First-principles data

Zr3Co4Ge4 in C2/m, nickel atom occupying a cobalt lattice site (Ni_Co), 1/12 substitution by DFT-LDA => electronic DOS in a window of about ±0.4 eV centered on the Fermi energy 0.743 states/eV per atom
BiInTe3 in P2_1/m by HSE06+D3 => mean layer spacing 7.729 Å
MgB7 in C2/m, oxygen atom occupying a boron lattice site (O_B) (site 1 of 5), 1/56 substitution by r2SCAN+D3(BJ)-ATM => total spin moment per cell 1 μ_B, largest on-site spin moment 0.105 μ_B
Sc3Pd2In3 in P-62m, aluminum atom occupying an indium lattice site (Al_In), 1/9 substitution by DFT (r2SCAN) => substitutional energy 0.18 eV
Ga6P5As in P31m, (10-10) surface, 11.6 Å film by SOGGA => E_vac − E_CBM 3.89 eV
SnHgS2(11-20) in P-3m1, 5.4 Å thin film by PET-OMAD-S (machine-learned potential) => surface energy per unit area 0.47 J/m²
MnCrGa in Fmm2 by vdW-DF-cx => calculated E_gap 0.00 eV
Zr3CuAl3Si2 in P31m, neutral zirconium antisite on the copper site (Zr_Cu), 54-atom supercell by WC => electronic DOS in a window of about ±0.4 eV centered on the Fermi energy 0.510 states/eV per atom
beta-KSiH3, gallium atom occupying a silicon lattice site (Ga_Si), 1/8 substitution by DFT (r2SCAN) => substitutional energy 0.72 eV
In3SnBi in P-1 by DFT (r2SCAN) => electronic DOS in a window of about ±0.4 eV centered on the Fermi energy 0.380 states/eV per atom
bilayer manganite Sr2LaMn2O7, neutral oxygen vacancy (V_O) (site 2 of 3), relative to the pure elements, supercell of 48 atoms by BEEF-vdW (remark: doubtful: it includes the strain energy of another functional's geometry) => defect formation energy 4.73 eV
Ru2CoAgAl4 in R-3m, neutral aluminum vacancy (V_Al) (14-fold site), relative to the pure elements, supercell of 32 atoms by PET-OMat-S (machine-learned potential) => defect formation energy 2.69 eV
Mg2LaPd(010) in Cmcm, 10.4 Å thin film by DFT (r2SCAN) => work function Φ 2.76 eV
MgNb2Ir2 in P4/mbm by DFT (r2SCAN) => electronic DOS in a window of about ±0.2 eV centered on the Fermi energy 0.623 states/eV per atom
CoPS in P21/c, (001) surface, 13.3 Å film by DFT (r2SCAN) => ionization energy 5.17 eV
ScNbSi(100) in I4/mmm, 3.8 Å thin film by hybrid DFT (HSE06) => calculated E_gap 0.00 eV
Rh8Cu(110) in I4/mmm, 16.9 Å thin film by BEEF-vdW => electronic DOS in a window of about ±0.2 eV centered on the Fermi energy 1.770 states/eV per atom
hexagonal MnCoGe in P6_3/mmc, gold atom occupying a cobalt lattice site (Au_Co), 1/12 substitution by DFT (r2SCAN) => lattice parameter a 4.094 Å, lattice constant c 5.401 Å, average of the 11 shortest interatomic distances from the doping site 2.721 Å, ΔV_atom/V_atom 2.592 %
Fe2CoGe in F-43m by DFT (PBEsol) (remark: without LO-TO splitting) => highest Γ-point phonon frequency 266 cm^-1
Ni7PdCu2Ag2 in P1 by DFT (r2SCAN) (remark: doubtful: it includes the strain energy of another functional's geometry) => ΔE_f 0.17 eV/atom
VHf2NbO8 in Cmm2, neutral O vacancy (site 4 of 4), 24-atom cell by DFT (PBEsol) => mean radial displacement of the defect's first coordination shell (positive outward) 0.123 Å, displacement d_max of the most displaced host atom 0.220 Å
Rb2CdZn2S4 in C2/m, neutral cadmium vacancy (V_Cd), 36-atom supercell by DFT (r2SCAN) => mean radial displacement of the defect's first coordination shell (positive outward) 0.178 Å, displacement d_max of the most displaced host atom 0.241 Å
Zr2TiNb3N6 in P3m1 by optB88-vdW => electronic DOS in a window of about ±0.4 eV centered on the Fermi energy 0.359 states/eV per atom
Mg2Fe3P in R-3m, neutral Mg-on-Fe antisite, 24-atom cell, from the pure elements by MACE-MPA-0 (machine-learned potential) (remark: not the ground state) => defect formation energy 0.90 eV
AgCuCdSiTe4 in I-4, lead atom occupying a copper lattice site (Pb_Cu), dopant: Pb, 20% by r2SCAN+rVV10 => calculated largest energy gap near the Fermi level 0.588 eV, calculated ε(lowest unoccupied) − ε(highest occupied) 0.000 eV
HfRh2Ag in P4/mmm by HISS => electronic DOS in a window of about ±0.4 eV centered on the Fermi energy 0.484 states/eV per atom
Ga5P3As2(100) in Imm2, 5.9 Å thin film by DFT (PBEsol) => ionization energy 5.24 eV
LaBi3, film, in (100) orientation,, ~9 Å slab cut parallel to the {110} planes of the tetragonal parent structure by v2-sregTM => work function Φ 3.64 eV
PtSe2, chlorine atom occupying a selenium lattice site (Cl_Se) in a sheet, dopant: Cl, 12.5% by DFT-LDA (remark: doubtful) => work function Φ 4.98 eV
Ca2YZn3, film, in (110) orientation,, t ≈ 8 Å, outermost Ca atoms replaced with Mg by hybrid DFT (HSE06) => calculated E_gap 0.00 eV
SrIr5Zn7 in C2, magnesium atom occupying a zinc lattice site (Mg_Zn) (next to 4 Ir and 6 Zn), 1/14 substitution by HISS => electronic DOS in a window of about ±0.4 eV centered on the Fermi energy 0.332 states/eV per atom
MgCu2SiS2Te2 in Fmm2 by MACE-MPA-0 (machine-learned potential) => Voigt–Reuss–Hill shear modulus 18.53 GPa, Young's modulus (Voigt–Reuss–Hill average) 49.51 GPa, max. Γ phonon freq. (computed cell) 392.6 cm^-1, VRH Poisson's ratio 0.336, longitudinal sound velocity v_l (polycrystalline) 4.118 km s⁻¹, shear sound speed (polycrystalline) 2.046 km s⁻¹